Calculated properties

Calculations on a Zn atom (bonded to 4 O; to 5 O without the defect; 3.91 Å from the defect) at an O vacancy (charge 0; the missing O was bonded to 1 In, 1 Ga and 2 Zn; nearest metals Zn at 1.8 Å, Ga at 1.9 Å, In at 2.0 Å, Zn at 2.5 Å and Zn at 3.7 Å) in amorphous InGaZnO4 quenched at 270 K/ps with HSE06 on r2SCAN geometries (remark: such values missed their lab check; a learned potential made the glass) yield a quadrupole coupling C_Q of ⁶⁷Zn of 28.0 MHz.
With rev-vdW-DF2//r2SCAN+rVV10, we obtain for EtOH adsorbed on α-quartz SiO2(0001) with 9.7 geminal silanols per nm² (coverage 0.70 per nm², intact) (remark: the same calculation in r2SCAN+rVV10 missed its lab check) an adsorption energy (negative if bound) of -0.66 eV.
Calculations on Ti migration by the vacancy mechanism in Ru in P63/mmc (on Ru's site, paired with a vacancy of Ru) with PBEsol on r2SCAN geometries (remark: not checked against measurements) yield a migration barrier (in all three dimensions) of 2.34 eV, a top of the highest hop in which the guest moves (above the lowest guest-vacancy pair) of 0.73 eV and a solute-vacancy binding energy (positive if they attract) of 0.10 eV.
Calculations on wurtzite AlN with Zr on 6.25% of the cation sites and compensating vacancies on 2.08% of the cation sites ((0001) film at +3% biaxial strain, one quasi-random Al44Zr3N48 cell, single domain) with r2SCAN+rVV10 (remark: this method missed its lab check) yield a piezoelectric constant d33,f of a clamped film (along its normal) of 11.78 pm/V.